First-principles data

Crystal & Space group & Method & Remark & Result \\
\hline
HgNp & P4/mmm & PBE & - & volume 23.9 Å³/atom \\
V$_7$O$_{15}$ & P1 & r2SCAN & the magnetic order is undecided & net moment 0.14 μB/atom \\
Ru$_2$Ni$_2$EuB$_4$ & P4$_2$ & PBE & - & volume 11.6 Å³/atom \\
Pt$_3$NaB & P6/mmm & r2SCAN & - & bulk modulus 173 GPa \\
PbGaRh$_2$Li$_4$ & I-42d & PBE & - & volume 15.0 Å³/atom \\
BaK$_2$P$_6$ & P6/mcc & PBEsol & - & energy of formation -0.57 eV/atom \\
MnZrP & Pnma & PBE & - & volume 14.6 Å³/atom \\
SnAlRh$_4$Mn$_2$ & P4/mmm & r2SCAN & - & energy of formation -0.73 eV/atom \\
Nb$_3$Zr & Cmmm & r2SCAN & - & volume 19.2 Å³/atom \\
Fe$_2$Li$_5$O$_7$ & C2/c & r²SCAN+U & - & net moment 0.00 μB/atom \\
CuNiS6 & P2/m & r²SCAN+rVV10 & - & density 3.80 g/cm³; cohesive energy 3.62 eV/atom; states at Fermi level 0.371 per eV per atom \\
YIr2B & P6222 & PBE & - & shear modulus 34.2 GPa; Young's modulus 97 GPa \\
AuCaBaCl$_2$F$_3$ & Cmme & r2SCAN & - & density 5.04 g/cm³; energy above competing phases 62 meV/atom; cohesive energy 4.57 eV/atom \\
Nb$_2$EuLi$_2$O$_7$ & I4/mmm & r2SCAN & - & density 5.45 g/cm³; energy above competing phases 1 meV/atom; cohesive energy 6.09 eV/atom; states at Fermi level 0.37 per eV per atom \\
Zn(OH)2·H2O & P21 & r²SCAN+rVV10 & - & energy of formation -1.19 eV/atom \\
Cs2PoO3 & P63 & HSE06 & - & calculated least direct gap 4.99 eV \\